Calculated properties

| Crystal | Space group | System | Theory | Remark | Result |
|---|---|---|---|---|---|
| HfZrO4 | Pc | (Al_Zr + La_Zr) complex, polar orthorhombic phase, Hf and Zr in alternate (001) planes, charge -1, spin 1/2, about C1 symmetry, nucleus: La with 8 O at 2.31 to 2.90 Å, part of the defect, 4.48 Å from the atom with the most spin | DD-PBE0 on HSE06 geometries | this charge is never the stable one; the isotropic part lacks core polarization | isotropic ¹³⁹La hyperfine coupling a 71.1 MHz; axial ¹³⁹La hyperfine coupling b (A∥ = a + 2b) 24.0 MHz |
| clean cobalt (0001) surface | - | ordered monolayer of the phosphonic acid C12H24F3O3P (R-PO(OH)2 → RPO3H* + ½ H2, R = 12,12,12-trifluorododecyl), molecular coverage 4.76 nm⁻², 1 per periodic cell | BEEF-vdW on rev-vdW-DF2 geometries | not checked against measurements; uncertain by about 0.2 μB | change in the ferromagnetic slab's spin moment on coating 0.1 μB per molecule |
| gaseous Sc(OAc)3 | - | name: tris(acetato)scandium | binary-encounter-Bethe (BEB) theory on G0W0 levels//ωB97X-D3(BJ) | not checked against measurements | electron-impact ionization rate coefficient (Maxwellian electrons, kT = 2 eV) 3e-16 m³/s; electron-impact ionization rate coefficient (Maxwellian electrons, kT = 3 eV) 3.1e-15 m³/s; electron-impact ionization rate coefficient (Maxwellian electrons, kT = 5 eV) 2.5e-14 m³/s; electron-impact ionization rate coefficient (Maxwellian electrons, kT = 10 eV) 1.5e-13 m³/s |
| LuCu2 | Imma | - | LAK | not checked against measurements | ballistic conductance per area (across the (001) plane) 0.557 ×10¹⁵ S/m²; ballistic conductance per area (across the (100) plane) 0.800 ×10¹⁵ S/m²; ballistic conductance per area (across the (010) plane) 0.562 ×10¹⁵ S/m²; ballistic conductance per area (across the (110) plane) 0.792 ×10¹⁵ S/m²; ballistic conductance per area (across the (101) plane) 0.745 ×10¹⁵ S/m²; ballistic conductance per area (across the (011) plane) 0.563 ×10¹⁵ S/m² |
| isolated Zn adatom on Rh(111) | - | not reacted with the substrate | RPBE | the same calculation in r2SCAN+rVV10 missed its lab check | binding energy against the free atom (positive if bound) 1.24 eV |
| NbN | P-6m2 | Ca_Nb center | PBEsol on r²SCAN geometries | not checked against measurements; a structure wasn't relaxed in its final electronic state | solution energy (against bulk Ca and bulk Nb) 2.49 eV |
| MoH2Cp2 adsorbed on Mo(110) precovered with 4.6 H per nm² | - | slab area 1.75 × 10⁻¹⁴ cm² per cell | r²SCAN+rVV10//rev-vdW-DF2 | the same calculation in rev-vdW-DF2 missed its lab check on clean surfaces; an adsorbate's ring lies on the surface, and has nearly left its metal; an adsorbed state may be short-lived; it may split as it lands | change in adsorption energy from the clean surface (positive if weaker) 0.13 eV |
| Al2O3 on (0001)-oriented SiC (4H polytype) | - | O atom (bonded to 2 Al at 1.71 to 1.77 Å with an angle of 111°; 4.7 Å from the defect's centre; 3.1 Å into the amorphous Al2O3 from the interface at the Si face (0001) of 4H-SiC) at interstitial H (charge -1; 2.9 Å into the amorphous Al2O3 from the interface at the Si face (0001) of 4H-SiC) in a stack | HSE06 ΔSCF | atoms' shifts narrowly missed their lab check; one small model of the interface; includes a wider rearrangement of the stack | core-level O 1s binding-energy shift (relative to the mean line inside the amorphous Al2O3 without the defect) -2.13 eV |
| pristine Ru(0001) | - | band of the rock of CH3 bonded to C (mixed with the symmetric N-C stretch of CH bonded to two C and N; the 4th highest in wavenumber of 5 such; one mode per cell) at the reacting site after the step SiH3(NiPr2) → SiH3* + NiPr2*, computational cell 1.0 nm² in area | r²SCAN+rVV10 | the product may have lower forms | share of the named motion in the band 58 % |
| formation of RuH(dmbd)F(CO)2 by gas-phase oxidative addition of HF to Ru(dmbd)(CO)2 | - | dmbd: 2,3-dimethylbutadiene | transition-state theory with Eckart tunneling on PW6B95-D3(BJ)//ωB97X-D3(BJ) | the same calculation in ωB97M-V missed its lab check on rates; part of the path wasn't followed, so the barrier may be higher; may be far slower at low pressure | log10 of the rate constant in cm³ molecule⁻¹ s⁻¹ (100 °C, high-pressure limit) -25.0; log10 of the rate constant in cm³ molecule⁻¹ s⁻¹ (200 °C, high-pressure limit) -22.6; log10 of the rate constant in cm³ molecule⁻¹ s⁻¹ (300 °C, high-pressure limit) -20.9; log10 of the rate constant in cm³ molecule⁻¹ s⁻¹ (400 °C, high-pressure limit) -19.7 |
| Al,Cl-codoped polar orthorhombic ZrO2 (Pca2₁) with Al on 3.12% of cation sites and Cl on 1.56% of anion sites | - | zero stress, one Zr31AlO63Cl SQS supercell, coherent switching, oxygen moving across the cation planes, Pbcm pathway | LDA | not checked against measurements | switching barrier 123.2 meV per formula unit; energy of the reversed state relative to the start, with the dopants left in place 0.2 meV per formula unit; spontaneous polarization (half the charge switched along c) 68.6 μC/cm² |
| Os | P63/mmc | Pt on Os's site at the I2 stacking fault on (0001) | r2SCAN | - | Bader charge of Pt (on the site nearest the fault plane) -0.47 e; distance from Pt to its nearest atom (on the site nearest the fault plane) 2.716 Å; Bader charge of Pt (far from the fault) -0.47 e; distance from Pt to its nearest atom (far from the fault) 2.703 Å; relaxation volume (far from the fault) 1.0 Å³ |
| ZnO | - | Pt_Zn center, charge state -1, 1 unpaired electron, off-center Pt | r2SCAN | - | displacement of Pt from the lattice site 0.80 Å |
| wurtzite AlN | P63mc | Mg on Al's site next to Mg on Al's site, charge -1, spin 1/2, about Cs symmetry, nucleus: N with 3 Al at 1.84 to 1.87 Å and 1 Mg at 2.01 Å, 3.23 Å from the atom with the most spin, mean of 2 alike | DD-PBE0 on HSE06 geometries | - | isotropic ¹⁴N hyperfine coupling a 2.12 MHz; axial ¹⁴N hyperfine coupling b (A∥ = a + 2b) 2.15 MHz; quadrupole coupling eQVzz/h of ¹⁴N -0.46 MHz; net spin on the atom (in its Voronoi cell) 0.039 electrons |
| In2O3 (Ia-3) with Re on 3.12% of the In sites (9.5×10²⁰ cm⁻³) | - | periodic array of neutral dopants, site beside 6 O, at the undoped r2SCAN lattice, site symmetry -3, no spin-orbit coupling | TASK on r²SCAN geometries | not checked against measurements | magnetic moment per dopant 3.07 μB; magnetic moment on Re 2.61 μB; magnetic moment on Re's neighbors -0.01 μB |
| Eu-doped tetragonal (P42/nmc) Hf0.5Zr0.5O2 with Eu on 18.8% of cation sites and compensating vacancies on 4.69% of O sites | - | zero external stress, random alloy modelled by one Hf13Zr13Eu6O61 SQS | r2SCAN | the same calculation in r2SCAN+rVV10 missed its lab check; the polar phase is strongly distorted; a more distorted form of the stress-free polar phase is lower; the tetragonal cell is distorted, and is tetragonal only on average; nearer to cubic than to tetragonal | energy relative to the polar Pca21 phase -78.5 meV per formula unit |
| Si(110) covered with hydrogen except at the reacting site | - | band of the Si-H stretch of SiH bonded to three Si (2 modes per cell) beside the reacting site before the step SiH2Cl2(g) → SiHCl2* + H* (at two bonded surface atoms (bare Si and bare Si)), computational cell 1.3 nm² in area | PBEsol | not checked against measurements | infrared intensity (per cell, field normal to the surface) 16 km/mol |
| CCHCH2CHCCH2CH2CO* + O* → CCHCH2CHCCHCH2CO* + OH* on Pt(111) | - | - | rev-vdW-DF2 | not checked against measurements | reaction energy (each species adsorbed separately) 0.04 eV |
| Si–N bond cleavage by F⁻ in the silicon nitride cluster model Si(NH2)2(OH)-NH2 in aqueous solution | - | with 3 extra explicit water molecules and 1 M etchant, via an associative route | ωB97M-V/C-PCM//B3LYP-D4 | this method missed its lab check; in ωB97M-V/SMD it lies below a neighboring minimum, so is no barrier from that side | Gibbs energy of the third transition state relative to the separated reactants (H transfer, 25 °C) 37.8 kJ/mol; Gibbs energy of the fourth transition state relative to the separated reactants (Si-N breaks, 25 °C) 34.3 kJ/mol |
| F-43m phase of BAs with Te-for-As substitution at 3.12% of the As positions (doping level 1.1×10²¹ cm⁻³) | - | periodic neutral impurities, r2SCAN lattice of the undoped host, spin-orbit coupling neglected | r2SCAN | not checked against measurements | Fermi level above the conduction band edge (undoped host with as many electrons in jellium) 0.301 eV |
| clean tantalum (110) surface | - | ordered monolayer of the sulfonic acid C18H38O3S (R-SO3H → RSO3* + ½ H2, R = octadecyl), molecular coverage 4.35 nm⁻², 1 per periodic cell | BEEF-vdW on rev-vdW-DF2 geometries | not checked against measurements | reaction energy per molecule (from the uncoated surface and the gas, negative if favourable) -3.45 eV; work function of the uncoated surface 5.01 eV |
| solid Ni(C4H10O2PS2)2 (C4H10O2PS2 has SMILES CCOP(=S)([S-])OCC) | - | molecular crystal, SG P21/c, 2 f.u./primitive cell | rev-vdW-DF2 | this method missed its lab check on differences between like compounds; melting and decomposition are ignored; this method overstates metal-organics' vapor pressures, on average over tenfold; a very soft mode may overstate the entropy and pressure; this functional's sublimation energies depend on the pseudopotentials | log10 of the vapor pressure in Pa (125 °C) -0.4 |
| Al(CH3)3Cl_ads + NiCl_ads → Al(CH3)2Cl_ads + Ni(CH3)Cl_ads over Ni(111) | - | - | optB88-vdW//rev-vdW-DF2 | this method puts whole depositions too far uphill; a bond is so stretched that an adsorbate may be little more than its pieces; a pose with a barely broken bond is lower | reaction energy (each species adsorbed separately) -0.49 eV |
| amorphous Ga-Zn-O with Ga:Zn = 2:1 | - | Zn atom (bonded to 4 O; 3.41 Å from the defect) at an O vacancy (charge +2; the missing O was bonded to 2 Ga and 1 Zn; nearest metals Zn at 2.2 Å, Ga at 2.9 Å, Ga at 3.4 Å, Ga at 3.4 Å and Zn at 3.4 Å) | r2SCAN | such values missed their lab check; a learned potential made the glass; includes a lasting rearrangement of the glass | quadrupole coupling C_Q of ⁶⁷Zn 22.3 MHz; field-gradient asymmetry η 0.28 |
| a shorted capacitor of wurtzite Al0.75Y0.25N (0001) between Zr-ended ZrB2(0001) electrodes | - | 8 cation planes thick, ordered alloy with zigzag chains of the rarer cation, AlB2-type ZrB2 strained to fit the film, abrupt single-domain model | PBEsol on r²SCAN+rVV10 geometries | not checked against measurements; the electrode is strained by up to 5.6%; carriers spilled into the film in r2SCAN+rVV10, so barriers and fields reflect a pinned band edge, not the interface | out-of-plane electric field in the film (negative if it opposes the polarization) 10.7 MV/cm |
| N in place of one Sc atom in the top plane of the Sc-terminated ScSi(010) surface | - | axes c < a < b, N relaxes off the site | rev-vdW-DF2 | this method missed its lab check on pure metals; metastable, as the impurity lies lower away from the site | substitution energy (N taken from gaseous NH3 minus 3/2 H2, Sc returned to solid Sc) 2.16 eV |
| Be/Si co-substituted GaN in the layered hexagonal phase, kept flat, with cation-site fractions of 25% and 25%, respectively | - | zero external stress, random alloy modelled by one Ga24Be12Si12N48 SQS | r²SCAN+rVV10 | not checked against measurements | energy relative to the wurtzite phase 485.6 meV per formula unit |
| 4H-SiC | - | Ge on the Si site paired with vanadium on the Si site, 4H polytype, charge state +1, first Si site: 4 C neighbours at 1.89–1.90 Å, second Si site: 4 C neighbours at 1.88–1.89 Å | r2SCAN | such values missed their lab check | initial-state Si 2p binding-energy shift from the perfect crystal (mean over 2 atoms 4.1 Å from the defect's centre, the lower in value of 2 sorts there) 0.26 eV; initial-state Si 2p binding-energy shift from the perfect crystal (mean over 2 atoms 4.1 Å from the defect's centre, the higher in value of 2 sorts there) 0.48 eV; initial-state C 1s binding-energy shift from the perfect crystal (one atom 4.5 Å from the defect's centre) 0.47 eV; initial-state Si 2p binding-energy shift from the perfect crystal (one atom 4.6 Å from the defect's centre) 0.47 eV |
| gaseous Ga(allyl)Me | - | name: (allyl)(methyl)gallium | binary-encounter-Bethe (BEB) theory on G0W0 levels//ωB97X-D3(BJ) | not checked against measurements | electron-impact ionization rate coefficient (Maxwellian electrons, kT = 2 eV) 8.9e-16 m³/s; electron-impact ionization rate coefficient (Maxwellian electrons, kT = 3 eV) 5.1e-15 m³/s; electron-impact ionization rate coefficient (Maxwellian electrons, kT = 5 eV) 2.6e-14 m³/s; electron-impact ionization rate coefficient (Maxwellian electrons, kT = 10 eV) 1.2e-13 m³/s |
| an adlayer of C2H5 on Al-terminated NiAl(100) | - | 1.0 nm² cell | rev-vdW-DF2 | not checked against measurements | mean formation energy per adsorbate (8.0 per nm², against CH4(g) and H2(g)) 0.92 eV; mean formation energy per adsorbate (9.0 per nm², against CH4(g) and H2(g)) 1.07 eV |
| a-InGaZnO4 | - | reaction Zn-O + HCl → Zn-Cl + H-O of one molecule with one Zn-O bond, one representative 2.01 Å bond forming angles of 107°, 118° and 127° at O, with 4 O ligands on the attacked Zn and 2 Zn and 2 In on the leaving O | r²SCAN+rVV10 | a learned potential made the glass; other bonds change too; the molecule falls apart with no barrier; includes a lasting rearrangement of the glass | zero-point correction to the reaction energy (from the free gas and the empty glass) 0.18 eV |
| CoSi | P213 | randomly placed B atoms on Si sites, 12% Si-site defects, equivalent to 6.2 in every 100 lattice sites, spins initialized ferromagnetically | PBEsol | - | mean size of an atom's magnetic moment 0.02 μB; largest size of an atom's magnetic moment 0.34 μB |